monoclinic Sr3PbBr6Cl2 (C2/m) was studied in r2SCAN+rVV10 shifted to the HSE06 gap, where its lowest photon energy with direct absorption coefficient α_dir ≥ 1 μm⁻¹ equals 4.82 eV, its calculated absorption onset relative to the band gap equals 0.13 eV, its lowest photon energy with direct absorption coefficient α_dir ≥ 10 μm⁻¹ equals 5.04 eV, its absorption coefficient at 589 nm from direct transitions equals 0.00 per μm and its ideal PCE at 0.5 μm absorber thickness (direct transitions only) equals 0.0 %.